DFT results

Within PET-OMat-S (machine-learned potential), PbGe3 (C2/m) (remark: without LO-TO splitting) is found to have a maximum zone-center phonon frequency (no LO-TO splitting) of 251 cm⁻¹.